Simulation summary

crystal, space group, system, method, remark, result
surface reaction HfI(ads) → Hf(ads) + I(ads) on Hf/N-terminated HfN(100), -, -, harmonic transition-state theory on r2SCAN+rVV10//rev-vdW-DF2, the same calculation in rev-vdW-DF2 missed its lab check on barriers, "base-10 logarithm of the forward reaction rate constant in s⁻¹ at 200 °C 7.1; base-10 logarithm of the forward reaction rate constant in s⁻¹ at 300 °C 8.0; base-10 logarithm of the forward reaction rate constant in s⁻¹ at 400 °C 8.7; log10 of the site-normalized backward rate constant in s⁻¹ at unit coverages, 300 °C 12.0"
AlN(10-10) with OH and H coadsorbed one per site on all first-layer Al and N atoms respectively, -, "band of the N-H stretch of hydrogen-bonded NH bonded to three Al (one mode per cell) at the reacting site after the step O-H* + HfCl4 → O-HfCl3* + HCl, lateral cell size 0.9 nm²", PBEsol, the product may have lower forms, harmonic frequency ω 3138 cm^-1
fluorine substituting for oxygen in amorphous InGaZnO4, -, "at a host O position coordinated by Ga (1.93 Å), Zn (1.95 Å) and Ga (1.97 Å) before substitution", r²SCAN, a learned potential made the glass; not checked against measurements; one site in one model, "Fermi level, counted upwards from the conduction band minimum, at which the ion takes two electrons and parts into a neutral O vacancy and a distant ion (charge +1) 1.00 eV"
fluorinated α-Al2O3 (0001) surface with an F coverage of 10.2 nm⁻², -, "reaction AlI* + F* + SiI4(g) → AlI2* + SiFI3(g) at a top Al atom (originally bonded to 3 F and 3 O), rebuilt surface structure, A_cell = 1.37 nm²", r2SCAN+rVV10, "not checked against measurements; a state may be metastable; the surface has many rebuilt forms, and lower ones may exist", reaction energy ΔE for taking up the ligand 0.13 eV
monoclinic zirconia, -, "Al–Al defect pair (Al_Zr–Al_Zr), energetically preferred configuration in each charge state", r²SCAN, not checked against measurements, "lowest of the three principal elastic dipole components, charge -2, Fermi level pinned to the VBM (positive = lattice dilation) -21.9 eV; middle of the three eigenvalues of the elastic dipole P, charge state q = -2, Fermi level pinned at the VBM, P > 0 for expansion -5.1 eV; maximum principal elastic dipole, charge -2, EF − E_VBM = 0 (positive for expansion) -2.2 eV"
entrance-channel complex of the gas-phase Ta(CH3)3(NH2)Cl + NH3 → Ta(CH3)3(NH2)2 + HCl protolysis, -, singlet state, PW6B95-D3(BJ)//ωB97X-D3(BJ), not checked against measurements, H − H(separated reactants) at 298 K -43.9 kJ/mol
bare Cu2O(111) surface, -, "Ru atom (bonded to 10 C) of intact adsorbed Ru(EtCp)2, θ = 0.81 nm⁻²", r2SCAN ΔSCF on r2SCAN+rVV10 geometries, "not checked against measurements; another termination may be more stable; the surface is metastable, as it has a lower form; less sure for a transition metal in a compound", initial-state part of the Ru 3d5/2 shift (relative to Ru bonded to 10 C in gaseous Ru(EtCp)2) 1.46 eV
Pt_S defect in a free-standing 1T-SnS2 monolayer, -, -, dielectric-dependent range-separated hybrid r2SCAN, one charge is never the lowest in HSE06 (negative U); such values missed their lab check, (+2/+1) defect level above the top of the valence band 1.45 eV; (+2/+1) defect level below the bottom of the conduction band 2.13 eV; (+2/+1) charge transition level relative to the vacuum level -6.57 eV; (+1/0) defect level above the top of the valence band 0.85 eV; (+1/0) defect level below the bottom of the conduction band 2.73 eV; (+1/0) charge transition level relative to the vacuum level -7.17 eV
hydrogen impurity at the CSL Σ3 (111)[1-10] symmetric tilt boundary in face-centred cubic aluminum, -, area per solute atom of 0.83 nm², PBEsol, only its sign in r2SCAN was checked against measurements, "change in ideal work of separation per segregant atom, Rice-Wang thermodynamic model, segregant at its most favourable site on either fracture surface (negative if embrittling) -0.44 eV"
α-cristobalite SiO2(101) surface with 2.4 OSi(CH3)3 and 2.4 OH groups per nm², -, "C atom (bonded to 3 H and Al; one of 2 alike) of intact adsorbed AlHMe2, θ = 0.61 nm⁻²", PBEsol ΔSCF on r2SCAN+rVV10 geometries, "its lab check passed, but had no case like this; one of several forms of this termination", "C 1s binding energy (referenced to the vacuum level of the adsorbate-free surface, calibrated to one measured line) 287.89 eV"
cubic diamond (carbon), -, "substitutional Hg (Hg_C), charge 0, spin 1, about C2v symmetry, nucleus: C with 4 C at 1.53 to 1.58 Å, 3.8 Å from the atom with the most spin, mean of 2 alike", PBEsol on HSE06 geometries, -, isotropic ¹³C hyperfine coupling constant 5.79 MHz; b(¹³C) (where A∥ = a + 2b) 0.54 MHz; atomic spin population (Voronoi partitioning) 0.010 electrons
GaAs (gallium arsenide), F-43m, "Ni substituting for Ga at the As-core vacancy-type Frank partial dislocation, b = 1/3⟨111⟩, line direction ⟨110⟩, stacking fault on (111), lowest-energy core structure found, one defect per 16.0 Å of dislocation line", r²SCAN, "this method missed its lab check in Si; includes the potential of a charged line, which depends on the cell", "Eb to the dislocation (q = -1, Eb > 0 attractive) 0.67 eV"
"fluorinated bixbyite In2O3(111), with 3.4 bridging F per nm²", -, "recoil ejection of F from the surface, kick along the outward normal to the F atom, which has 3 F-In bonds to the surface and lies 0.32 Å below the highest atom, 1.78 nm² cell at 0 K", r2SCAN+rVV10 on r2SCAN geometries, not checked against measurements, "E_removal (neutral F to infinite separation, unrelaxed) 5.83 eV"
HfZrO4 (HZO), Pc, "interstitial N (N_i), net magnetization 1 μB (q = +2), 0 μB (q = +1), metastable geometry for q = +1", DD-r2SCAN, the host also self-traps holes; such values missed their lab check, vertical emission energy for radiative hole capture at charge state +1 0.38 eV; vertical photoionisation energy for hole release from charge state +2 3.77 eV
Si dangling bond (backed by two O and one Si) with Al in place of the Si near the interface of SiO2 on Si(001) (model 2), -, "0.9 Å deep in a-SiO2, measured from interface 1", HISS, one site in one model; a metastable level in HSE06; the defect moves or rebonds away from this site; the carrier is trapped on other atoms nearby; the same calculation in HSE06 missed its lab check, "ε(0/-1) − E_VBM, Si 1.15 eV"
ZrSiO4 (zirconium silicate), I4_1/amd, "diffusion of interstitial Cu, path: the lowest for long-range travel along one line, charge +2", PBEsol, not checked against measurements, migration barrier 0.26 eV; activation volume for migration (positive when the barrier increases with pressure) 0.6 Å³
"I-covered Si(111) at 1.3 I atoms/nm², starting from the clean (2×2) reconstruction with adatoms and rest atoms", -, "reaction HI(g) → I(surface) + 1/2 H2(g), lateral cell area of 1.53 nm²", r2SCAN+rVV10, "this method missed its lab check on metals; a rebuilt layer, which a real surface needn't reach", ΔEr averaged over coverage from 0 to this value -2.09 eV
CH3N(CH3)CHCH on Co/Si-terminated CoSi2(110), -, -, optB88-vdW//rev-vdW-DF2, the same calculation in rev-vdW-DF2 missed its lab check, "formation energy referenced to gas-phase CH4, NH3 and H2 3.06 eV"
clean Si(001)-(2×1), -, "reaction C (second layer) + Si (top layer) → C (top layer) + Si (second layer) (direct exchange between the top two layers; the two bonded atoms swap places directly, with no adatom or vacancy to help), 2.36 nm² slab cell", rev-vdW-DF2//r2SCAN+rVV10, not checked against measurements; a bare dimer is flat rather than buckled in some state; a structure isn't fully relaxed; its electronic state is in doubt; the reference surface relaxed to a lower form, "reaction barrier, largest energy increase from a minimum to a saddle 1.79 eV; reverse activation barrier, largest minimum-to-saddle rise 2.17 eV"
O dangling bond (backed by one Al and one H) with added H near the interface of amorphous Al2O3 on monolayer WSe2, -, "0.8 Å deep in a-Al2O3, measured from interface 2", HSE06+D3(BJ), one site in one model; a lower structure may be missing; not checked against measurements, "ΔE of passivation with a H2 molecular reference at EF = E_midgap(1L WSe2), negative = exothermic -1.05 eV"
polar orthorhombic Hf0.5Zr0.5O2 (space group Pca2_1) with 6.25% of the cations replaced by Al and 3.12% of the anions replaced by H, -, "unstressed, one Hf15Zr15Al2O62H2 special quasi-random structure, single-domain, long axis labelled 1, positive 3 along the polarization relative to the fluorite parent phase", LDA, not checked against measurements, e33 piezoelectric coefficient -1.66 C/m²; e31 piezoelectric coefficient -1.19 C/m²; e32 piezoelectric coefficient -1.51 C/m²; e15 piezoelectric coefficient -0.19 C/m²; e24 piezoelectric coefficient 0.81 C/m²
amorphous HfO2 film surface carrying 6.7 fluorine atoms per nm², -, "ligand transfer F* + Sn(acac)2 → acac* + SnF(acac), which hands acac to a top Hf atom (originally bonded to 5 F and 1 O), lateral cell area of 1.19 nm²", r2SCAN+rVV10, "this method missed its lab check on barriers; a higher saddle may lie on the way; a lower path may exist; one patch of a glass that a learned potential made; the saddle may be that of another motion; the surface is metastable, as it has a lower form", forward activation barrier starting from the adsorbed reactant 0.59 eV; ETS − E_separated reactants -1.06 eV; backward barrier from an intermediate 0.66 eV
the reaction CH2C(CH2)NCHC* → CH2C(CH2)N* + CHC* on Si-terminated NiSi2(111) precovered with 15.6 Si per nm², -, 1.15 nm² cell, optB88-vdW//rev-vdW-DF2, "the same calculation in rev-vdW-DF2 missed its lab check on clean surfaces' barriers; the barrier may be too high, as the path starts above the reactants' lowest state; the surface itself rearranges", "transition-state destabilization relative to the clean surface, both energies referenced to the gas (positive = less stable) 0.31 eV"
CF3C(O)O(a) → CF3CO(a) + O(a) on the Ir(100) facet, -, -, harmonic transition-state theory on RPBE//rev-vdW-DF2, -, "base-10 logarithm of the forward reaction rate constant in s⁻¹ at 200 °C 2.7; base-10 logarithm of the forward reaction rate constant in s⁻¹ at 300 °C 4.4; base-10 logarithm of the forward reaction rate constant in s⁻¹ at 400 °C 5.6; log10 of the site-normalized backward rate constant in s⁻¹ at unit coverages, 300 °C 7.0"
Ge(111):H with one H on every atop site, -, "band of the rock of CH3 bonded to Si (the highest in wavenumber of 3 such; 3 modes per cell) at the reacting site after the step Ge-H* + SiMe3(NMe2) → Ge-SiMe3* + HNMe2, lateral cell size 1.2 nm²", r2SCAN+rVV10, not checked against measurements; the product may have lower forms, IR intensity per cell with the field normal to the surface 74 km/mol
amorphous In-Ga-Zn oxide (In:Ga:Zn = 5:1:3), -, "O atom (bonded to 4 In; 3.06 Å from the defect) at an O vacancy holding one H (charge -1; as H on metal; the missing O was bonded to 2 In and 2 Zn; nearest metals In at 1.7 Å, In at 2.0 Å, Zn at 2.3 Å, Zn at 2.9 Å and Ga at 3.6 Å)", HSE06 on r2SCAN geometries, "such values missed their lab check; a learned potential made the glass; it may ionize in a larger cell; metals trap two of the electrons, and in HSE06 such forms are almost never as stable as charge +1", ¹⁷O NMR quadrupolar coupling parameter C_Q -2.53 MHz
bare Cu(100), -, "ordered monolayer of the sulfonic acid C10H5F17O3S (R-SO3H → RSO3* + ½ H2, R = 1H,1H,2H,2H-perfluorodecyl)", rev-vdW-DF2, this kind of calculation missed its lab check, "optimal packing density among 2.25, 2.63 and 3.16 (lowest energy per molecule) 2.63 molecules/nm²"
non-crystalline In-Ga oxide of metal composition In:Ga = 1:5, -, "O atom (neighbours Ga at 1.87 Å (which has 5 O), Ga at 1.94 Å (5 O), In at 2.08 Å (5 O)), quenched sample no. 6, free of defects", HSE06 ΔSCF on r2SCAN geometries, not checked against measurements; a learned potential made the glass, "O 1s chemical shift in binding energy, referenced to the average of all O sites in the defect-free film -0.54 eV"
non-crystalline Ga-Zn oxide of metal composition Ga:Zn = 1:1, -, "Zn atom (bonded to 4 O at 1.88 to 2.11 Å), quenched sample no. 5, free of defects", r2SCAN with semicore states, such values missed their lab check; a learned potential made the glass, ⁶⁷Zn quadrupolar coupling constant C_Q 22.4 MHz
one S atom on a suspended h-BN monolayer with an SW defect, -, "relaxed defect asymmetric between its two sides, one designated the upper", transition-state theory on HSE06-D3(BJ) on r2SCAN+rVV10 geometries, "not checked against measurements; bonds of the sheet break open; new bonds form within the sheet; leaves out a step that changes one of the sheet's bonds; the atom heals the defect; only between two bound sites, not for getting free; rough, by a factor of ten or more; no tunnelling", "log10 of the hopping rate through the sheet in s⁻¹ from the landing site of a guest approaching from above, 25 °C -13.3; log10 of the hopping rate through the sheet in s⁻¹ from the landing site of a guest approaching from above, 400 °C 1.0"
2H-MoS2, P63/mmc, "C on S's site, 2H polytype, at the measured lattice, charge -1, C3v symmetry, local vibrational mode: the 2nd highest of 2, mainly a stretch of Mo-C, degenerate", HSE06, -, harmonic frequency ω 592 cm^-1
Si2H6 on the hfac-covered Rh(111) surface (1.3 hfac nm⁻²), -, "1.57 nm² cell, hfac: hexafluoroacetylacetonate", rev-vdW-DF2, this method missed its lab check on clean surfaces; it may split as it lands, energy of adsorption (negative = exothermic) -0.22 eV